{"compound": "Hf₃NiSi₃", "space_group": "C2/m", "system": "point defect Fe_Ni, substituted fraction x = 1/6", "method": "r2SCAN meta-GGA", "DOS within ~0.4 eV of E_F [states/eV per atom]": 0.426}
{"compound": "MoSeTe", "space_group": "Imm2", "system": "sheet, 2 layers", "method": "TASK", "ionisation energy [eV]": 4.9}
{"compound": "WO₂(110) surface", "space_group": "Fm3̄m", "system": "slab thickness = 8.6 Å", "method": "rVV10", "workfunction [eV]": 4.3, "observed": "WO2 (P21/c): work function = 4.95 eV"}
{"compound": "ZnO", "space_group": "P3m1", "system": "Al substituting for Zn (site 6 of 6), 1 in 18", "method": "HSE06 hybrid DFT", "calculated largest spacing between adjacent energy levels near the Fermi level [eV]": 1.869, "calculated energy gap between occupied and unoccupied states [eV]": 0.000, "observed": "undoped ZnO (P63mc): band gap = 3.25 eV"}
{"compound": "Mg4Au3In", "space_group": "R-3m", "method": "PET-OMat-S (machine-learned potential)", "G_VRH [GPa]": 21.22, "aggregate Young's modulus Y (VRH) [GPa]": 57.64, "second-order elastic constant C11 [GPa]": 109.7, "second-order elastic constant C12 [GPa]": 56.68, "second-order elastic constant C13 [GPa]": 39.13, "second-order elastic constant C33 [GPa]": 120.3}
{"compound": "Fe₄CoPd₂Ni", "space_group": "P4/mmm", "system": "neutral point defect V_Co, supercell size: 32 atoms", "method": "GGA-PBEsol", "DOS within ~0.4 eV of E_F [states/eV per atom]": 0.888, "spin polarization near E_F [%]": -44.95, "net spin magnetization integrated over the cell [μB]": 53.82, "highest spin magnetic moment among all atomic sites [μB]": 2.828}
{"compound": "Rb2AgTaS4", "space_group": "Fddd", "system": "(010) surface, 10.1 Å film", "method": "HSEsol", "calculated min. direct gap [eV]": 2.708}
{"compound": "Ga₅AlPSb₅", "space_group": "P1", "system": "neutral point defect P_Ga (site 4 of 5), 24-atom simulation cell, with respect to the elemental phases", "method": "GGA-PBEsol", "remark": "doubtful", "defect formation energy [eV]": 1.6}
{"compound": "W₃CrB₄", "space_group": "Imm2", "method": "r2SCAN meta-GGA", "mean atomic volume [Å³ per atom]": 10}
{"compound": "Ti₂Ta₂Co₄Al₅Ni₃", "space_group": "Cm", "method": "GGA-PBEsol", "ΔE_f [eV per atom]": -0.2}
{"compound": "Hg₃Zn₃S₂Se₄", "space_group": "P3m1", "system": "neutral point defect V_S (next to 4 Hg), supercell size: 48 atoms", "method": "HISS+SOC", "calculated largest spacing between adjacent energy levels near the Fermi level [eV]": 1.297, "calculated energy gap between occupied and unoccupied states [eV]": 1.297}
{"compound": "Ta₄Mo₃", "space_group": "R3̄m", "method": "EAM (force field)", "second-order elastic constant C44 [GPa]": 79.92, "Poisson's ratio (Voigt–Reuss–Hill average)": 0.321, "polycrystalline longitudinal sound velocity [km/s]": 4.825, "transverse wave speed c_T in a polycrystalline solid [km/s]": 2.475, "elastic-constant Debye temperature T_D [K]": 321.5}
{"compound": "Ba4Sr2O5N", "space_group": "C2/c", "system": "far pair", "method": "B3LYP", "remark": "doubtful: it includes the strain energy of another functional's geometry", "pair interaction energy (negative = attractive) [eV]": -0.051}
{"compound": "Sn₂Si₅CGe₆", "space_group": "P1", "method": "rSCAN", "calculated largest spacing between adjacent energy levels near the Fermi level [eV]": 0.615, "calculated energy gap between occupied and unoccupied states [eV]": 0.615}
{"compound": "Pt₂PdZn₄", "space_group": "I4/mmm", "system": "neutral point defect Zn_Pt, supercell size: 28 atoms", "method": "vdW-DF-cx", "DOS within ~0.4 eV of E_F [states/eV per atom]": 0.284}
{"compound": "NbWSi₃C₅", "space_group": "P3m1", "system": "neutral point defect Cuᵢ, supercell size: 40 atoms", "method": "BEEF-vdW", "remark": "doubtful: the cells may differ in a second way, such as a distortion that only some of them made, so their differences needn't come from the stated change", "DOS within ~0.4 eV of E_F [states/eV per atom]": 0.220}